First-principles data

We ran rev-vdW-DF2 on the band of the O-H stretch of weakly hydrogen-bonded OH bonded to Si (the lower in wavenumber of 2 such; one mode per cell) at the reacting site before the step O-H* + Hf(MeCp)2Me(OMe) → O-Hf(MeCp)2(OMe)* + CH4 on α-cristobalite SiO2(101) with 4.9 single silanols per nm² (1.6 nm² cell) and found that its avg. bond length (stretching bonds) is 0.981 Å.